DFT results

When a surface W atom (bonded to 10 W, and to Cl of the adsorbate; level with the adsorbate-free surface's top heavy atom; one of 4 alike) beside the adsorbed product of the step BCl3 → BCl2* + Cl* on clean W(110) (adsorbed at an areal density of 0.88/nm²) is calculated with RPBE ΔSCF on r²SCAN+rVV10 geometries (remark: its lab check passed, but had no case like this; the product may have lower forms), the core-level W 4f7/2 binding energy (from the Fermi level, calibrated to one measured line) is 31.24 eV and the core-level W 4f7/2 binding-energy shift (relative to the substrate's own line) is -0.15 eV.
When a W atom (bonded to 1 H at 1.79 Å, 1 O at 2.27 Å and 7 W at 2.64 to 3.28 Å; bonded to the added H; in the electrode's outer plane that the polarization points towards) at interstitial H (1.4 Å outside the electrode's outer plane that the polarization points towards) in a stack of orthorhombic Hf0.5Zr0.5O2 between W(001) electrodes is calculated with LAK ΔSCF on r²SCAN geometries (remark: atoms' shifts narrowly missed their lab check; one small model of the interface), the core-level W 4f7/2 binding energy (from the Fermi level, calibrated to one measured line) is 30.84 eV and the core-level W 4f binding-energy shift (relative to the mean line inside the electrode without the defect) is -0.17 eV.